First-principles data

Within EAM (force field), MoNi5 in Cmmm (remark: without LO-TO splitting) is found to have an ω_max(Γ) of 310 1/cm.